Simulation summary

compound; space group; case; method; remark; result
GaN (gallium(III) nitride); -; gallium antisite on the nitrogen site, charge +3, spin 1/2, about Cs symmetry, nucleus: Ga with 4 N at 1.92 to 1.96 Å, 4.63 Å from the atom with the most spin, mean of 2 alike; r²SCAN on HSE06 geometries; this charge is never the stable one; net spin on the atom (in its Voronoi cell) 0.008 electrons
monoclinic hafnia; -; yttrium atom occupying a hafnium lattice site, charge 0, spin 1/2, about C1 symmetry, nucleus: Hf with 7 O at 2.04 to 2.22 Å, 2.14 Å from the atom with the most spin, mean of 2 alike; PBEsol on HSE06 geometries; a lower, rearranged state exists; net spin on the atom (in its Voronoi cell) -0.010 electrons
C; Fd-3m; Cu on C's site, charge +1, spin 1, about C3v symmetry, nucleus: C with 3 C at 1.50 Å and 1 Cu at 1.82 Å, 1.82 Å from the atom with the most spin; r²SCAN on HSE06 geometries; -; net spin on the atom (in its Voronoi cell) -0.014 electrons
4H-SiC; P63mc; B on C's site next to N on C's site, 4H polytype, charge +1, spin 1/2, on the hexagonal site of C and the quasi-cubic site of C, about C1 symmetry, nucleus: Si with 3 C at 1.89 to 1.90 Å and 1 B at 1.92 Å, 1.92 Å from the atom with the most spin; PBEsol on HSE06 geometries; -; net spin on the atom (in its Voronoi cell) 0.006 electrons
alpha-quartz silicon dioxide; -; boron atom occupying a silicon lattice site complexed with a germanium atom occupying a silicon lattice site, charge 0, spin 1/2, about C1 symmetry, nucleus: Si with 4 O at 1.61 to 1.62 Å, 3.92 Å from the atom with the most spin; HSE06 hybrid DFT; -; net spin on the atom (in its Voronoi cell) 0.000 electrons
Si (silicon); -; interstitial zirconium atom, charge 0, spin 1, about C3v symmetry, nucleus: Zr with 10 Si at 2.48 to 2.83 Å, part of the defect and with the most spin; HSE06 hybrid DFT; "the ground state is unsure; not fully relaxed"; "net spin on the atom (in its Voronoi cell) 0.583 electrons; net s spin on the atom (in its PAW sphere) 0.030 electrons; net p spin on the atom (in its PAW sphere) -0.001 electrons; net d spin on the atom (in its PAW sphere) 0.347 electrons"
HfSiO4; I41/amd; F on O's site, charge 0, spin 1/2, about Cs symmetry, nucleus: Si with 3 O at 1.61 to 1.62 Å and 1 Si at 2.66 Å, with the most spin; PBEsol on HSE06 geometries; this charge is never the stable one; net spin on the atom (in its Voronoi cell) 0.412 electrons
β-silicon nitride; No. 176; germanium atom occupying a nitrogen lattice site, charge 0, spin 1/2, on the N site with 3 Si at a mean 1.73 Å, about C3h symmetry, nucleus: Si with 4 N at 1.71 to 1.74 Å, 3.98 Å from the atom with the most spin, mean of 6 alike; DD-PBE0 on HSE06 geometries; this charge is never the stable one; net spin on the atom (in its Voronoi cell) 0.001 electrons